Simulation summary

* Bi3Ru3O11 (Pn-3, no. 201): r²SCAN average net Bader charge per Bi atom 2.04 e, average net Bader charge per Ru atom 1.86 e, average net Bader charge per O atom -1.06 e
* Sc6AgAl2 (P4_2/mnm, no. 136): r²SCAN average net Bader charge per Sc atom 1.07 e, average net Bader charge per Ag atom -1.74 e, average net Bader charge per Al atom -2.26 e
* tetragonal adamantane (C10H16): r²SCAN+rVV10 average net Bader charge per C atom 0.02 e, average net Bader charge per H atom -0.01 e
* TaPd5Al (P4/mmm, no. 123): r²SCAN average net Bader charge per Ta atom 1.61 e, average net Bader charge per Pd atom -0.72 e, average net Bader charge per Al atom 1.97 e
* La3CoSn2 (Pnma): r²SCAN average net Bader charge per La atom 1.29 e, average net Bader charge per Co atom -0.75 e, average net Bader charge per Sn atom -1.56 e
* HfMn6Ga2Sn4 (P6/mmm): r²SCAN average net Bader charge per Hf atom 1.41 e, average net Bader charge per Mn atom 0.28 e, average net Bader charge per Ga atom -0.75 e, average net Bader charge per Sn atom -0.41 e
* Ba2EuCu3O7 (Pmmm, no. 47): r²SCAN average net Bader charge per Ba atom 1.56 e, average net Bader charge per Eu atom 2.05 e, average net Bader charge per Cu atom 1.11 e, average net Bader charge per O atom -1.22 e
* Ca2ZrIr4Ga3 (P-4m2, no. 115): r²SCAN average net Bader charge per Ca atom 1.44 e, average net Bader charge per Zr atom 1.62 e, average net Bader charge per Ir atom -1.37 e, average net Bader charge per Ga atom 0.33 e
* Rb2NaPuOF5 (I4mm, no. 107): r²SCAN+U average net Bader charge per Rb atom 0.90 e, average net Bader charge per Na atom 0.90 e, average net Bader charge per Pu atom 2.50 e, average net Bader charge per O atom -1.17 e, average net Bader charge per F atom -0.81 e
* C18H42B20 (P-1, no. 2): r²SCAN+rVV10 average net Bader charge per C atom -0.39 e, average net Bader charge per H atom -0.28 e, average net Bader charge per B atom 0.93 e
* P4S10 (P-1, no. 2): r²SCAN+rVV10 average net Bader charge per P atom 1.66 e, average net Bader charge per S atom -0.66 e
* VHSeS (R3m, no. 160): r²SCAN+rVV10 average net Bader charge per V atom 1.49 e, average net Bader charge per H atom -0.36 e, average net Bader charge per Se atom -0.46 e, average net Bader charge per S atom -0.67 e